Calculated properties

In5Ti2 (P4/mbm, no. 127)
functional: hybrid DFT (HSE06)
density of states within about 0.4 eV of the Fermi energy: 0.495 states/eV per atom

Ni8Si (I4/mmm), Fe substituting for Ni (next to 11 Ni and 1 Si), 1 in 24
functional: DFT (r2SCAN)
density of states within about 0.4 eV of the Fermi energy: 0.922 states/eV per atom
spin polarization around the Fermi energy: -53.95 %
total spin moment per cell: 13.67 μ_B
max. atomic spin moment m_s: 3.074 μ_B

IrLiF6 (R-3, no. 148), Va_Ir[0] center, 32-atom supercell
functional: r²SCAN+rVV10
density of states within about 0.4 eV of the Fermi energy: 0.416 states/eV per atom
spin polarization around the Fermi energy: -7.27 %
total spin moment per cell: 2.528 μ_B
max. atomic spin moment m_s: 1.124 μ_B

η-carbide Cr3Nb3C
functional: DFT (r2SCAN)
remark: doubtful: the average over energy may be far from the value at the Fermi level itself, and can even change the other way
density of states within about 0.4 eV of the Fermi energy: 0.685 states/eV per atom

Sn2AuCu4Ag (Amm2, no. 38)
functional: HSEsol
density of states within about 0.4 eV of the Fermi energy: 0.215 states/eV per atom

quadruple perovskite V4Pd3CaO12, Mo_V center, 1 in every 8 substituted
functional: WC
density of states within about 0.4 eV of the Fermi energy: 0.478 states/eV per atom
spin polarization around the Fermi energy: 41.50 %
total spin moment per cell: 7.308 μ_B
max. atomic spin moment m_s: 0.988 μ_B

WV3 (Immm, no. 71)
functional: DFT-LDA
density of states within about 0.4 eV of the Fermi energy: 1.312 states/eV per atom

Ca2CoPt3Si4 (P-4m2)
functional: DFT-LDA
density of states within about 0.4 eV of the Fermi energy: 0.501 states/eV per atom
spin polarization around the Fermi energy: 0.94 %
max. atomic spin moment m_s: 0.456 μ_B

In5Al (Cmmm), neutral In vacancy (site 2 of 3), 36-atom cell
functional: DFT (r2SCAN)
density of states within about 0.4 eV of the Fermi energy: 0.434 states/eV per atom

Zn2Ni6C (P4/mmm, no. 123), P_C center, 1 in every 4 substituted
functional: DFT-LDA
density of states within about 0.4 eV of the Fermi energy: 0.684 states/eV per atom

Ca3Pt8In (Cm), Na substituting for Ca (next to 4 Ca and 12 Pt), 1 in 9
functional: optB88-vdW
density of states within about 0.4 eV of the Fermi energy: 0.441 states/eV per atom

CuPtBa (P-6m2, no. 187), La_Ba center, 1 in every 8 substituted
functional: SOGGA
density of states within about 0.4 eV of the Fermi energy: 0.434 states/eV per atom

VIr2Zn (P4/mmm)
functional: rev-vdW-DF2
density of states within about 0.4 eV of the Fermi energy: 0.739 states/eV per atom

Ag2Au (I4/mmm, no. 139)
functional: AM05
density of states within about 0.4 eV of the Fermi energy: 0.276 states/eV per atom

NiTiSi (P-62m, no. 189), Va_Ni[0] center, 27-atom supercell
functional: DFT (PBEsol)
density of states within about 0.4 eV of the Fermi energy: 0.696 states/eV per atom

Sc6BSe5 (C2/m), P substituting for Se (site 3 of 3), 1 in 15
functional: r²SCAN+rVV10
density of states within about 0.4 eV of the Fermi energy: 0.390 states/eV per atom